Q: What does r²SCAN give for Na3SbCo2O6 (C2/m)?
A: The magnetic moment is 0.50 Bohr magnetons per atom.

Task: estimate the r²SCAN result for Fe substituting for Pt (site 1 of 3) in Co4Pt5Zn (P4/mmm) (10% Fe).
Answer: electronic density of states near the Fermi level (within about 0.4 eV) 0.671 states/eV per atom, spin polarization near the Fermi level -58.36 % and maximum atom-resolved spin moment 3.069 μB

Task: estimate the HSE result for the (001) surface of NiAu (P4/nmm) (13.9 Å film).
Answer: electronic density of states near the Fermi level (within about 0.2 eV) 0.224 states/eV per atom, spin polarization near the Fermi level -3.85 % and maximum atom-resolved spin moment 0.860 μB

Task: estimate the r²SCAN result for the neutral Te vacancy (site 2 of 3) in orthorhombic Ag3SiTe4 (Pmn21) (32-atom host supercell).
Answer: electronic density of states near the Fermi level (within about 0.4 eV) 0.433 states/eV per atom

Task: estimate the LDA result for monoclinic ordered MoSe1.5Te0.5 (Pm).
Answer: electronic density of states near the Fermi level (within about 0.4 eV) 0.329 states/eV per atom

Q: What does HSE give for monoclinic Rb2Li2ZrTe4 (C2)?
A: The lattice parameter a is 6.685 Å, the lattice constant b is 14.79 Å and the lattice parameter c is 6.665 Å.

Q: What does MACE-MPA-0 (machine-learned potential) give for monoclinic Ga2Al3BAs6 (Cm)?
A: The volume per atom is 21.9 Å³ per atom.

Task: estimate the GGA-PBEsol result for a Bi-for-As substitution (site 2 of 2) in monoclinic Sc5As4Se (C2/m) (site fraction 1/12).
Answer: electronic density of states near the Fermi level (within about 0.4 eV) 0.242 states/eV per atom

Task: estimate the HSE result for monoclinic BaZnSeS (P2/m).
Answer: heat of formation -1.50 eV/atom

Task: estimate the HSE result for a Ru-for-Cu substitution in stannite Cu2CdGeSe4 (x_Ru = 6.25%).
Answer: net spin magnetization integrated over the cell 3 μB and maximum atom-resolved spin moment 2.029 μB

Q: What does r²SCAN give for Zn substituting for Mg (next to 3 Se and 1 Te) in Mg2Cd4Se5Te (P3m1) (1 in 8)?
A: The lattice parameter a is 4.341 Å, the lattice parameter c is 21.25 Å, the doped-site bond distance d_avg, averaged over the 4 nearest neighbours is 2.569 Å and the relative change in mean atomic volume is -0.562 %.

Task: estimate the HSE12s result for orthorhombic Cu2GeS3 (Imm2) (remark: doubtful: the average over energy may be far from the value at the Fermi level itself, and can even change the other way).
Answer: electronic density of states near the Fermi level (within about 0.4 eV) 0.006 states/eV per atom